Simulation summary

Within G0W0@ωB97X-D3(BJ)//ωB97X-D3(BJ), gaseous Te(SMe)2 (name: bis(methanethiolato)tellurium) (remark: not checked against measurements) is found to have a negative of the energy of occupied level 8 relative to vacuum, counted from the highest, degenerate levels grouped of 17.9 eV, a negative of the energy of occupied level 9 relative to vacuum, counted from the highest, degenerate levels grouped of 20.3 eV, a negative of the energy of occupied level 10 relative to vacuum, counted from the highest, degenerate levels grouped of 21.6 eV, a negative of the energy of occupied level 11 relative to vacuum, counted from the highest, degenerate levels grouped of 24.1 eV and a negative of the energy of occupied level 12 relative to vacuum, counted from the highest, degenerate levels grouped of 24.4 eV. Within RPBE at r²SCAN's lattice, a pair made of a tungsten atom occupying an indium lattice site and a nitrogen atom occupying an oxygen lattice site in bixbyite indium sesquioxide (space group #206) (charge +2, C1 symmetry, local vibrational mode: the highest of 6, mainly a stretch of W-N) (remark: its lab check passed, but had no case like this) is found to have a harmonic vibrational frequency of 906 cm^-1. Within hybrid DFT (HSE06), an N vacancy with added 2 H near the interface of pseudomorphic Al0.25Ga0.75N on GaN(0001) (1.6 Å into the GaN from interface 1, the Ga face, (0001), of GaN against Al0.25Ga0.75N) (remark: one site in one model; not checked against measurements) is found to have a binding energy of 2 H relative to free atoms (positive = bound), in charge state +1 before and after of 4.17 eV, a binding energy of 2 H relative to free atoms (positive = bound), in charge state 0 before and after of 3.87 eV, a binding energy of 2 H relative to free atoms (positive = bound), in charge state -1 before and after of 3.86 eV, a binding energy of 2 H atoms with respect to free atoms, positive for bound, Fermi level at the middle of the GaN band gap of 4.17 eV and a binding energy relative to 2 atomic H (positive if bound), EF = E_VBM + Eg of GaN of 3.97 eV. Within G0W0@ωB97X-D3(BJ)//ωB97X-D3(BJ), gaseous SiH3(OMe) (name: methoxysilane) is found to have a negative of the energy of occupied level 7 relative to vacuum, counted from the highest, degenerate levels grouped of 18.5 eV. Within HSE06 ΔSCF on r²SCAN geometries, a silver atom occupying a gallium lattice site in wurtzite gallium(III) nitride (charge -2, atom: N with 3 Ga at 1.86 to 1.87 Å and 1 Ag at 2.26 Å, 2.3 Å from the defect) (remark: such values missed their lab check) is found to have a ΔBE(N 1s) vs. defect-free bulk of -1.78 eV. Within r²SCAN+rVV10, the etch step CF3I(g) → CF3 (on 1 O and 1 Ti) + I (on 1 Ti) (CF3I breaking its C-I bond) on pristine anatase TiO2(101) (1.16 nm² cell) (remark: charges from the smooth valence density) is found to have a net charge of the gas-derived atoms at the transition state from Bader analysis of -0.05 e and a Bader charge summed over all atoms from the incoming gas in the adsorbed-product configuration of 0.11 e. Within RPBE, a Ga DB backed by three As atoms near the In0.5Ga0.5As(110)/Al2O3 interface (1.2 Å into the In0.5Ga0.5As from interface 1, the upper (110) face of In0.5Ga0.5As against Al2O3, total charge 0, reaction: Ga-H + H2O → Ga-OH + H2) (remark: one path at one site in one model; not checked against measurements) is found to have a forward activation energy of 0.77 eV. Al(CH3)ClF* dissociation to Al(CH3)Cl* + F* on the (110) face of Al-terminated D0₂₃ (ZrAl3-type) ZrAl3 was studied in RPBE//rev-vdW-DF2 (remark: this method puts whole depositions too far uphill), where its reaction energy relative to isolated adsorbed species, without coadsorbate interactions equals 0.23 eV.